Calculated properties

- PdBiSbO$_{6}$ (P$\bar{3}$1c): r2SCAN with spin–orbit coupling (remark: The undoped crystal's own electrons and holes change the coefficient by 10 μV/K or more up to 10¹⁸ per cm³ at 900 K, and the second set's often at heavier doping and lower temperature too. Those values hang on the gap, and on giving electrons and holes the same relaxation time. r2SCAN usually makes a gap too narrow. HSE06 gives these bands a gap of 2.10 eV) intrinsic electron or hole concentration at 600 K 1.1e+15 cm^-3
- La$_{3}$BO$_{3}$S$_{3}$ (P$\bar{1}$): r2SCAN with spin–orbit coupling intrinsic electron or hole concentration at 900 K 6e+14 cm^-3
- Ga$_{2}$Mg$_{2}$Se$_{5}$ (P$\bar{3}$m1): HSE06 with spin–orbit coupling intrinsic electron or hole concentration at 600 K 1.3e+14 cm^-3
- BaCuSF (P4/nmm): r2SCAN with spin–orbit coupling intrinsic electron or hole concentration at 900 K 1.5e+15 cm^-3
- SrCa2Te3 (P-3m1): HSE06 with spin–orbit coupling intrinsic electron or hole concentration at 900 K 2.2e+14 cm^-3
- CuC$_{2}$NH$_{2}$Br (P$\bar{1}$): HSE06 with spin–orbit coupling intrinsic electron or hole concentration at 900 K 2.1e+15 cm^-3
- WSrON$_{2}$ (P1): HSE06 with spin–orbit coupling intrinsic electron or hole concentration at 600 K 1.8e+14 cm^-3
- SrYCuTe3 (Cmcm): r2SCAN with spin–orbit coupling (remark: The undoped crystal's own electrons and holes change the coefficient by 10 μV/K or more up to 10¹⁹ per cm³ at 900 K, and the second set's often at heavier doping and lower temperature too. Those values hang on the gap, and on giving electrons and holes the same relaxation time. r2SCAN usually makes a gap too narrow. HSE06 gives these bands a gap of 0.97 eV) intrinsic electron or hole concentration at 300 K 3e+13 cm^-3